First-principles data

1. rhombohedral bismuth triselenide (R-3m, no. 166), two-dimensional structure, layer count 1: DFT (LDA) ionization potential 6.14 eV
2. Cd2HgS2Se (P3m1), (11-20) surface, 8.6 Å film: HSE06@PBE ionization potential 6.39 eV
3. zinc-blende TiC (F-43m), (110) surface, 10.0 Å film: DFT-r2SCAN ionization potential 3.72 eV
4. SnGeO4 (I41md), (110) surface, 6.9 Å film: HSE06@PBE ionization potential 9.26 eV
5. (100) In3PAs2 surface (Imm2, no. 44), thickness t = 8.5 Å: SCAN ionization potential 5.20 eV
6. (11-20) ordered Ga0.5Al0.5N surface (R3m, no. 160), thickness t = 9.4 Å: DFT-PBEsol ionization potential 5.74 eV
7. stishovite (silicon dioxide), (001) face, thickness t = 4.0 Å: DFT-PBEsol ionization potential 6.95 eV [lab value: SiO2 (amorphous): ionisation energy 9.4 eV]
8. MoSnPtSe6 (R3, no. 146), two-dimensional structure, 2 layers thick: DFT (LDA) (remark: doubtful: the cells may differ in a second way, such as a distortion that only some of them made, so their differences needn't come from the stated change) ionization potential 5.70 eV